{"formula": "Hf2NbTe2", "sg": "I4/mmm", "xc": "rVV10", "unit cell dimension a [Å]": 3.683, "c lattice constant [Å]": 18.32, "ρ [g/cm3]": 9.420, "nearest-neighbor distance averaged over all atoms [Å]": 2.987}
{"formula": "Cs4Cu3Ag", "sg": "Pmm2", "case": "+2% biaxial strain in the (001) plane", "xc": "DFT (r2SCAN)", "unit cell dimension a [Å]": 4.826, "cell parameter along the b axis [Å]": 5.536, "c lattice constant [Å]": 12.11, "ρ [g/cm3]": 4.261, "nearest-neighbor distance averaged over all atoms [Å]": 2.994, "distance from cesium to the closest atom in its first coordination shell [Å]": 3.417}
{"formula": "ordered Si0.5Ge0.25Sn0.25", "sg": "P3m1", "case": "at a pressure of 1.5 GPa", "xc": "DFT (r2SCAN)", "unit cell dimension a [Å]": 4.027, "c lattice constant [Å]": 6.719, "ρ [g/cm3]": 4.356, "nearest-neighbor distance averaged over all atoms [Å]": 2.438, "distance from germanium to the closest atom in its first coordination shell [Å]": 2.389, "maximum distance from Ge to its first-shell neighbors [Å]": 2.547}
{"formula": "Ag2Te2S", "sg": "C2/m", "xc": "DFT (r2SCAN)", "unit cell dimension a [Å]": 17.31, "cell parameter along the b axis [Å]": 4.355, "c lattice constant [Å]": 7.259, "ρ [g/cm3]": 6.106, "nearest-neighbor distance averaged over all atoms [Å]": 2.561, "β angle of the conventional unit cell [deg]": 90.62}
{"formula": "NaSrAs", "sg": "F-43m", "xc": "DFT (r2SCAN)", "unit cell dimension a [Å]": 7.199, "ρ [g/cm3]": 3.303, "nearest-neighbor distance averaged over all atoms [Å]": 3.117}
{"formula": "MnCoAl4", "sg": "P4/mmm", "xc": "DFT (PBEsol)", "unit cell dimension a [Å]": 3.015, "c lattice constant [Å]": 8.427, "ρ [g/cm3]": 4.808, "nearest-neighbor distance averaged over all atoms [Å]": 2.495, "average nearest-neighbor distance around Co (CN = 8) [Å]": 2.498}
{"formula": "LaYBi", "sg": "P4/nmm", "xc": "DFT (r2SCAN)", "unit cell dimension a [Å]": 4.677, "c lattice constant [Å]": 8.990, "ρ [g/cm3]": 7.376, "nearest-neighbor distance averaged over all atoms [Å]": 3.351, "average nearest-neighbor distance around Bi (CN = 9) [Å]": 3.379}
{"formula": "TaSnSe2", "sg": "P-6m2", "xc": "DFT (r2SCAN)", "unit cell dimension a [Å]": 3.437, "c lattice constant [Å]": 9.242, "ρ [g/cm3]": 8.038, "nearest-neighbor distance averaged over all atoms [Å]": 2.681, "distance from tantalum to the closest atom in its first coordination shell [Å]": 2.587, "maximum distance from Ta to its first-shell neighbors [Å]": 2.587}
{"formula": "NaLi2Zr3Rh3Sn3", "sg": "Imm2", "case": "at a pressure of 6 GPa", "xc": "hybrid DFT (HSE06)", "unit cell dimension a [Å]": 4.513, "cell parameter along the b axis [Å]": 13.54, "c lattice constant [Å]": 6.393, "ρ [g/cm3]": 8.295, "nearest-neighbor distance averaged over all atoms [Å]": 2.736, "distance from sodium to the closest atom in its first coordination shell [Å]": 2.781}
{"formula": "In2STe2", "sg": "Cm", "xc": "DFT (r2SCAN)", "unit cell dimension a [Å]": 7.484, "cell parameter along the b axis [Å]": 12.79, "c lattice constant [Å]": 4.393, "ρ [g/cm3]": 5.042, "nearest-neighbor distance averaged over all atoms [Å]": 2.582, "average nearest-neighbor distance around Te (CN = 3) [Å]": 2.842}
{"formula": "Ti3Ir2In3", "sg": "P-62m", "xc": "DFT (r2SCAN)", "unit cell dimension a [Å]": 7.338, "c lattice constant [Å]": 3.029, "ρ [g/cm3]": 10.26, "nearest-neighbor distance averaged over all atoms [Å]": 2.748}
{"formula": "NiSn2", "sg": "Fm-3m", "xc": "DFT (r2SCAN)", "unit cell dimension a [Å]": 6.222, "ρ [g/cm3]": 8.166, "nearest-neighbor distance averaged over all atoms [Å]": 2.694, "average nearest-neighbor distance around Sn (CN = 4) [Å]": 2.694}
{"formula": "H5NCl2", "sg": "Imm2", "case": "at a pressure of 2 GPa", "xc": "HSE06+D3", "unit cell dimension a [Å]": 5.330, "cell parameter along the b axis [Å]": 5.661, "c lattice constant [Å]": 6.647, "ρ [g/cm3]": 1.490, "nearest-neighbor distance averaged over all atoms [Å]": 1.214, "distance from hydrogen to the closest atom in its first coordination shell [Å]": 1.027}
{"formula": "Ca2YS3", "sg": "P-3m1", "case": "uniaxial strain ∥ [0001]: -3%", "xc": "DFT (r2SCAN)", "unit cell dimension a [Å]": 3.995, "c lattice constant [Å]": 9.518, "ρ [g/cm3]": 3.348, "nearest-neighbor distance averaged over all atoms [Å]": 2.790, "distance from sulfur to the closest atom in its first coordination shell [Å]": 2.779, "maximum distance from S to its first-shell neighbors [Å]": 2.819}
{"formula": "TaPtAl", "sg": "F-43m", "xc": "DFT (r2SCAN)", "unit cell dimension a [Å]": 6.035, "ρ [g/cm3]": 12.18, "nearest-neighbor distance averaged over all atoms [Å]": 2.613, "distance from tantalum to the closest atom in its first coordination shell [Å]": 2.613, "maximum distance from Ta to its first-shell neighbors [Å]": 2.613}
{"formula": "NaBaSb", "sg": "F-43m", "xc": "DFT (r2SCAN)", "unit cell dimension a [Å]": 7.922, "ρ [g/cm3]": 3.769, "nearest-neighbor distance averaged over all atoms [Å]": 3.430}